| formula | space group | system | theory | remark | result | lab value |
|---|---|---|---|---|---|---|
| monoclinic TiSnS$_{4}$ | #12 | 2D sheet, 2-layer-thick film | PBE+D3(BJ) | - | average nearest-neighbor distance 2.464 angstrom; geometric thickness (center to center of the outermost atoms) 8.633 angstrom; average interlayer spacing 5.693 angstrom | - |
| alpha-aluminum oxide | - | (0001)-oriented surface, 8.7 Å thick film | LDA | doubtful: it includes the strain energy of another functional's geometry | surface energy 1.92 J/m^2 | Al2O3 (R-3c): mean surface energy = 1 J/m² (from equilibrium with liquid nickel, sessile drop) |
| MgZnSe2 | P3m1 | (11-20) surface, 6.2 Å film | PBE | - | IP 5.97 eV | - |
| trigonal InAlN$_{2}$ | #156 | - | PBEsol | - | unit-cell edge length a 3.312 angstrom; c lattice constant 10.84 angstrom | - |
| monoclinic Ge$_{7}$Si | #12 | neutral Si-on-Ge antisite (site 5 of 5), cell size N$_{atoms}$ = 32 | HSE06@PBE | - | calculated maximum gap around the Fermi energy 0.765 eV; calculated energy separation between the highest filled and lowest empty states 0.765 eV | - |
| rhombohedral RhPt | #166 | (11-20)-oriented surface, 9.7 Å thick film | PET-MAD-S 1.6 (machine-learned potential) | - | surface energy 2.34 J/m^2 | - |
| NiCuAl4 | P3m1 | - | PBEsol | - | D(E) averaged from about 0.4 eV below to about 0.4 eV above E$_{F}$ 0.378 states/eV per atom | - |
| CaFCl | P3m1 | sheet, 1 layer | PBE+D3(BJ) | doubtful | conduction band minimum below the vacuum level 2.68 eV | - |
| trigonal Ga$_{2}$Al$_{2}$Sb$_{3}$As | #156 | - | PBEsol | - | average volume per atom 27.3 Å³ per atom | - |
| vysotskite (palladium(II) sulfide) | #84 | neutral Pd vacancy (site 2 of 3), 32-atom supercell, Pd-rich conditions | PBE | - | defect formation enthalpy ΔH$_{f}$ 2.23 eV | - |
| monoclinic ZnTa$_{2}$O$_{6}$ (zinc tantalate) | #5 | (001)-oriented surface, 5.8 Å thick film | PBE | - | conduction band minimum below the vacuum level 2.11 eV | - |
| C | R-3 | (10-11) surface, 3.9 Å film, hydrogen-capped | PBE | - | conduction band minimum below the vacuum level 0.43 eV | - |